3C-silicon carbide, cobalt at the silicon position (Co_Si), 3C polytype, charge -1, spin 2, about D2d symmetry, nucleus: C with 4 Si at 1.88 to 1.90 Å, 4.76 Å from the atom with the most spin, mean of 4 alike by HSE06 hybrid DFT => ¹³C hyperfine tensor eigenvalue with the smallest absolute value 2.29 MHz, intermediate-magnitude principal value of the ¹³C hyperfine tensor 2.31 MHz, largest-magnitude principal value of the ¹³C hyperfine tensor 4.10 MHz, core-polarization correction to the ¹³C Fermi-contact hyperfine coupling -0.46 MHz